Computed values

## N penetration into Ru(10-10), N overlayer of areal density 4.3 nm⁻² (3 atoms per cell), most weakly held atom penetrating from its optimal site on the surface to its optimal site no more than 2.15 Å beneath it, remainder left adsorbed
r2SCAN+rVV10 + harmonic transition-state theory on rescaled rev-vdW-DF2 geometries and vibrations results
remark: not checked against measurements
log₁₀ rate constant (s⁻¹) at 200 °C: -4.4
log₁₀ rate constant (s⁻¹) at 300 °C: -1.4
log₁₀ rate constant (s⁻¹) at 400 °C: 0.8

## hydrogen-free silicon oxycarbide glass with 9 atomic percent carbon (simulated as Si<sub>42</sub>C<sub>10</sub>O<sub>64</sub>), reaction Si-C + HBr → Si-Br + H-C of one molecule with one Si-C bond, for a representative 1.89 Å bond between the Si under attack (bound to 2 O, 2 C) and the leaving-group C (bound to 4 Si, at 82°, 112° and 120° to the bond)
transition-state theory on r2SCAN+rVV10 results
remark: not checked against measurements; the glass is a bond-switching model; may be several orders of magnitude too high; no tunnelling or back reaction
base-10 logarithm of the unimolecular rate constant in s⁻¹ for reaction of the pre-reactive complex at 25 °C: -44.4
log10 per-bond rate (s⁻¹, equilibrated with 1 bar of gas, 25 °C): -44.7

## inward C diffusion step at the TiSi(210) surface terminated by Si and Ti, axes b < c < a, 1.0 C atoms/nm², from its most stable site on the surface to that up to 2.15 Å deep
rev-vdW-DF2 + harmonic transition-state theory results
remark: not checked against measurements
log₁₀ rate constant (s⁻¹) at 200 °C: 6.5
log₁₀ rate constant (s⁻¹) at 300 °C: 7.6
log₁₀ rate constant (s⁻¹) at 400 °C: 8.4

## hydrogenated amorphous silicon carbonitride (SiCN:H) with 21% H (modelled as Si46N32C26H28), reaction Si-C + HCl → Si-Cl + H-C of one molecule with one Si-C bond, at one 1.94 Å bond picked for a low transition state, with the attacked Si bonded to 2 N and 2 C, and the leaving C to 4 Si at angles of 85°, 91° and 134° to the bond
transition-state theory on r2SCAN+rVV10 results
remark: not checked against measurements; the glass is a bond-switching model; this glass's gap and easiest reactions may be those of defects; may be several orders of magnitude too high; the highest of 2 saddles; a higher saddle may lie on the way; no tunnelling or back reaction
base-10 logarithm of the unimolecular rate constant in s⁻¹ for reaction of the pre-reactive complex at 25 °C: -9.5
log10 per-bond rate (s⁻¹, equilibrated with 1 bar of gas, 25 °C): -9.5

## Zn<sub>2</sub>SiO<sub>4</sub> with an amorphous structure, reaction Si-O + CH3OH → Si-OCH3 + H-O of one molecule with one Si-O bond, one representative site: d(Si–O) = 1.62 Å, attacked Si neighbors 4 O, leaving O neighbors 1 Si + 2 Zn, ∠Si–O–X = 120°, 141° from this bond
transition-state theory on r2SCAN+rVV10 results
remark: not checked against measurements; a learned potential made the glass; other bonds change too; may be several orders of magnitude too high; the search is unsure in glasses with a metal; includes the molecule's move from another atom, where it may react more easily; rough, as the saddle's unstable mode wasn't resolved; leaves out any barrier to the bond's final parting; no tunnelling or back reaction
base-10 logarithm of the unimolecular rate constant in s⁻¹ for reaction of the pre-reactive complex at 25 °C: 11.5

## inward diffusive transport of hydrogen at the stepped (211)-oriented Rh surface, surface-to-subsurface absorption (depth ≤2.15 Å) of the weakest-bound H from a 9.9 nm⁻² layer (7 per cell), most stable site to most stable site, other adatoms kept on the surface, no tunneling correction
rev-vdW-DF2 + harmonic transition-state theory results
remark: not checked against measurements; the saddle leads to a state with another adatom moved
log₁₀ rate constant (s⁻¹) at 200 °C: 4.0
log₁₀ rate constant (s⁻¹) at 300 °C: 5.6
log₁₀ rate constant (s⁻¹) at 400 °C: 6.7

## outward diffusion of O at the N-terminated ε-TaN(10-11) surface, 4.8 at./nm² of adsorbed O (4 per simulation cell), weakest-bound atom migrating from the deeper (2.15–4.3 Å) to the shallower (≤ 2.15 Å) subsurface region, most stable site in each, others as surface spectators
RPBE + harmonic transition-state theory on rescaled rev-vdW-DF2 geometries and vibrations results
remark: not checked against measurements; the saddle leads to a state with a displaced host atom
log₁₀ rate constant (s⁻¹) at 200 °C: -18.4
log₁₀ rate constant (s⁻¹) at 300 °C: -12.9
log₁₀ rate constant (s⁻¹) at 400 °C: -9.0

## hydrogen outdiffusion at the molybdenum (100) surface, 1.3 H atoms per nm², from the lowest-energy site 2.15–4.3 Å below the surface to the lowest-energy site up to 2.15 Å below it, without tunneling
RPBE + harmonic transition-state theory on rescaled rev-vdW-DF2 geometries and vibrations results
remark: the same calculation in rev-vdW-DF2 missed its lab check
log₁₀ rate constant (s⁻¹) at 200 °C: 9.6
log₁₀ rate constant (s⁻¹) at 300 °C: 10.2
log₁₀ rate constant (s⁻¹) at 400 °C: 10.7

## nitrogen outdiffusion at the niobium (110) surface, 1.6 N nm⁻², initial state: lowest-energy site 2.15–4.3 Å deep, final state: lowest-energy site ≤ 2.15 Å deep
BEEF-vdW + harmonic transition-state theory on rescaled rev-vdW-DF2 geometries and vibrations results
remark: the same calculation in rev-vdW-DF2 missed its lab check
log₁₀ rate constant (s⁻¹) at 200 °C: -5.9
log₁₀ rate constant (s⁻¹) at 300 °C: -2.5
log₁₀ rate constant (s⁻¹) at 400 °C: -0.2

## inward diffusion of Cl at the Si-terminated hexagonal MoSi2(10-11) surface, 1.4 Cl atoms/nm², from its most stable site on the surface to that up to 2.15 Å deep
BEEF-vdW + harmonic transition-state theory on rescaled rev-vdW-DF2 geometries and vibrations results
remark: not checked against measurements; a lower route may have been missed; the saddle leads to a state with a displaced host atom
log₁₀ rate constant (s⁻¹) at 200 °C: -74.0
log₁₀ rate constant (s⁻¹) at 300 °C: -59.0
log₁₀ rate constant (s⁻¹) at 400 °C: -48.4

## inward diffusion of H at the Sc-terminated ScSi(010) surface, axes c < a < b, the most weakly bound atom of an adsorbed layer of 10.3 H atoms/nm² (6 per cell), with the others left on the surface, from its most stable site on the surface to that up to 2.15 Å deep, no tunneling
BEEF-vdW + harmonic transition-state theory on rescaled rev-vdW-DF2 geometries and vibrations results
remark: not checked against measurements
log₁₀ rate constant (s⁻¹) at 200 °C: 2.0
log₁₀ rate constant (s⁻¹) at 300 °C: 4.0
log₁₀ rate constant (s⁻¹) at 400 °C: 5.4

## amorphous Hf2Si2O5N2, reaction Si-O + H2 → Si-H + H-O of one molecule with one Si-O bond, at one 1.66 Å bond picked as typical, with the attacked Si bonded to 2 O and 2 N, and the leaving O to 1 Si and 2 Hf at angles of 92° and 97° to the bond
transition-state theory on r2SCAN+rVV10 results
remark: not checked against measurements; a learned potential made the glass; other bonds change too; the search is unsure in glasses with a metal; the highest of 2 saddles; no tunnelling or back reaction
base-10 logarithm of the unimolecular rate constant in s⁻¹ for reaction of the pre-reactive complex at 400 °C: -3.5
log10 per-bond rate (s⁻¹, equilibrated with 1 bar of gas, 400 °C): -17.2
base-10 logarithm of the unimolecular rate constant in s⁻¹ for reaction of the pre-reactive complex at 900 °C: 3.1
log10 per-bond rate (s⁻¹, equilibrated with 1 bar of gas, 900 °C): -7.2